DFT results

O vacancy near the interface of SiO2 on Si(001) under 1.5% biaxial tension, z = 2.7 Å into a-SiO2 (z = 0 at interface 1), bonding neighbors: 2 Si by HSE06 (remark: one site in one model; shallow levels aren't counted) -> defect charge stable across the Si bandgap 0.00 e